Calculated properties

TiWSiGe3 [C2, monoclinic], (100) surface plane, d_slab = 4.2 Å by DFT (PBEsol) -> electronic DOS in a window of about ±0.2 eV centered on the Fermi energy 0.574 states/eV per atom
Bi2In2Ba2P [C2/m, monoclinic], (010) surface plane, d_slab = 6.5 Å by DFT (PBEsol) -> electronic DOS in a window of about ±0.2 eV centered on the Fermi energy 0.275 states/eV per atom
AlCr3Nb2 [R-3m, rhombohedral] by DFT (r2SCAN) -> electronic DOS in a window of about ±0.4 eV centered on the Fermi energy 0.592 states/eV per atom
Bi2In2Sb2Te9 [C2/m], sheet, 2 layers by HSE12s -> calculated minimum direct band gap 0.745 eV